Computed values

When Zn2SnO4 (P4122) with 6.25% of the Sn atoms replaced by Zr (7.7×10²⁰ cm⁻³) (regularly spaced neutral dopants, constrained to the pristine r2SCAN cell, no SO coupling) is calculated with r2SCAN meta-GGA (remark: the same calculation in HSE06 missed its lab check), the calculated Δ(E_C − E_V) on doping for the host-like band edges is 0.088 eV.
We ran TASK on r²SCAN geometries on bulk AlAs (F-43m) in which 3.12% of the arsenic sites are occupied by carbon (impurity density 6.8×10²⁰ cm⁻³) (regularly spaced neutral dopants, constrained to the pristine r2SCAN cell, no SO coupling) (remark: the same calculation in HSE06 missed its lab check) and found that its calculated Δ(E_C − E_V) on doping for the host-like band edges is -0.036 eV.
When crystalline BAs (F-43m) containing 3.12 O_As impurities per hundred As sites (1.1×10²¹ cm⁻³) (host at its undoped r2SCAN lattice constants, regularly spaced neutral dopants with local mm2 symmetry, without spin-orbit effects) is calculated with TASK on r²SCAN geometries (remark: not checked against measurements; another form is close in energy, and other methods may prefer it; other states lie between the host-like edges), the calculated Δ(E_C − E_V) on doping for the host-like band edges is 0.176 eV.
We ran LAK on r²SCAN geometries on MgZnO2, Pmc2₁ phase, with 12.5% of Mg replaced by Ga (2.6 × 10^21 cm^-3) (long-range-ordered alloy, regularly spaced neutral dopants, constrained to the pristine r2SCAN cell, no SO coupling) (remark: the same calculation in HSE06 missed its lab check) and found that its calculated Δ(E_C − E_V) on doping for the host-like band edges is -0.199 eV.
We ran TASK on r²SCAN geometries on bulk GaSb (F-43m) in which 3.12% of the gallium sites are occupied by lead (impurity density 5.5×10²⁰ cm⁻³) (ordered neutral dopants, r2SCAN+rVV10 lattice parameters of the pristine host, spin-orbit coupling neglected) (remark: not checked against measurements; its carriers are neither clearly free nor bound) and found that its calculated Δ(E_C − E_V) on doping for the host-like band edges is -0.071 eV.